{"formula": "cubic Mg6TiO8", "sg": "#225", "case": "+1% uniaxial strain along [001]", "xc": "PET-OMAD-S (machine-learned potential)", "strain-induced change in total energy [meV/atom]": 0.605, "uniaxial stress σ (positive in tension) [GPa]": 1.915}
{"formula": "Ni5Si", "sg": "P-62m", "case": "+2.25% uniaxial strain along [11-20], other dimensions held", "xc": "PET-MAD-S 1.6 (machine-learned potential)", "strain-induced change in total energy [meV/atom]": 5.157, "uniaxial stress σ (positive in tension) [GPa]": 6.873}
{"formula": "gold", "case": "+1.2% uniaxial strain along [110]", "xc": "PET-OMat-S (machine-learned potential)", "strain-induced change in total energy [meV/atom]": -0.099, "uniaxial stress σ (positive in tension) [GPa]": 0.007}
{"formula": "NaFeAlH6", "sg": "P312", "case": "+1.5% biaxial strain in the (0001) plane, other dimensions held", "xc": "PET-MAD-S 1.6 (machine-learned potential)", "strain-induced change in total energy [meV/atom]": 2.381, "half-trace of the in-plane stress tensor (compression negative) [GPa]": 2.769}
{"formula": "Hf2PtNiSi4", "sg": "Pm", "case": "+0.75% biaxial strain in the (001) plane", "xc": "PET-OMat-S (machine-learned potential)", "strain-induced change in total energy [meV/atom]": 1.235, "half-trace of the in-plane stress tensor (compression negative) [GPa]": 1.685}
{"formula": "monoclinic benzene (C6H6)", "sg": "#14", "case": "+1.5% biaxial strain in the (001) plane", "xc": "rVV10", "strain-induced change in total energy [meV/atom]": 0.155, "half-trace of the in-plane stress tensor (compression negative) [GPa]": 0.191}
{"formula": "rhombohedral In6WO12", "sg": "#148", "case": "+2.4% uniaxial strain along [0001]", "xc": "TPSS", "strain-induced change in total energy [meV/atom]": 3.893, "uniaxial stress σ (positive in tension) [GPa]": 4.309}
{"formula": "tetragonal Sc4In2GaN7", "sg": "#107", "case": "+0.8% uniaxial strain along [001]", "xc": "r²SCAN", "strain-induced change in total energy [meV/atom]": 0.549, "uniaxial stress σ (positive in tension) [GPa]": 2.056}
{"formula": "CsNa2SbSe4", "sg": "I-42m", "case": "+0.8% uniaxial strain along [100]", "xc": "MACE-MPA-0 (machine-learned potential)", "strain-induced change in total energy [meV/atom]": 0.172, "uniaxial stress σ (positive in tension) [GPa]": 0.188}
{"formula": "rhombohedral ordered Mg0.25Hg0.75S", "sg": "#160", "case": "+2% uniaxial strain along [1-100]", "xc": "r²SCAN", "strain-induced change in total energy [meV/atom]": 1.428, "uniaxial stress σ (positive in tension) [GPa]": 0.937}
{"formula": "KReF6", "sg": "Fm-3m", "case": "+1% uniaxial strain along [110]", "xc": "PET-OMat-S (machine-learned potential)", "strain-induced change in total energy [meV/atom]": 0.062, "uniaxial stress σ (positive in tension) [GPa]": 0.064}
{"formula": "tetragonal Fe5Co2Pt2Ni", "sg": "#99", "case": "-1.2% biaxial strain in the (100) plane", "xc": "SevenNet-l3i5 (machine-learned potential)", "strain-induced change in total energy [meV/atom]": 1.652, "half-trace of the in-plane stress tensor (compression negative) [GPa]": -1.668}